First-principles data

At the RPBE//r²SCAN+rVV10 level, the etch step (*O)SiCl3 + HF(g) → *OH + SiCl3F(g) (HF breaking the last Si-O back bond; once the site has reacted with 2 HCl) on OH-terminated SiO2(101) (α-cristobalite, single silanols, 4.9 OH nm⁻²) (simulation cell of 1.63 nm²) (remark: not checked against measurements) shows an energy of adsorption before reaction (negative = favourable) of -0.21 eV, an energy of reaction for infinitely separated reactants and products of -0.69 eV, a ΔE_rxn from isolated reactants to adsorbed products (before desorption) of -0.40 eV and a desorption energy of the gas-phase product of -0.29 eV.

At the r²SCAN+rVV10 level, the reaction N-SiH(NMe2)2* + NH2 → N-SiH(NMe2)(NMeCH2)* + NH3 (hydrogen abstraction by a radical; following N-H* + SiH(NMe2)3 → N-SiH(NMe2)2* + HNMe2; the grafted Si is bonded to one NH of the surface) on β-Si3N4(0001) surface with 6.0 NH2/nm² and 6.0 NH/nm² (in-plane supercell area of 1.50 nm²) (remark: not checked against measurements; no other adsorption site was searched) shows a pre-reaction adsorption energy (negative = energetically favorable) of -0.14 eV.

At the HSE06-D3(BJ)//r²SCAN+rVV10 level, the etch step (*Ge)2GeI2 + I(g) → (*Ge)GeI3 + *Ge• (I• breaking the Ge-Ge back bond; once the site has reacted with 1 HI) on Ge(111) terminated with one H per outermost Ge atom (surface area of 1.25 nm² per cell) (remark: not checked against measurements; without the halogen atom's spin-orbit coupling) shows an adsorption energy of the reactant in the initial state, negative when bound of -0.75 eV and a reaction energy from the separated reactants to the product, at the best site found of -0.70 eV.

At the HSE06-D3(BJ)//r²SCAN+rVV10 with a CCSD(T) cluster correction level, the etch step (*Si)(*SiH)2SiH + I(g) → (*Si)(*SiH)2Si• + HI(g) (I• taking H) on Si(110) with a single hydrogen atom chemisorbed on each first-layer silicon atom (simulation cell of 1.25 nm²) (remark: not checked against measurements; without the halogen atom's spin-orbit coupling) shows an energy of adsorption before reaction (negative = favourable) of -0.30 eV and an energy of reaction for infinitely separated reactants and products of 0.17 eV.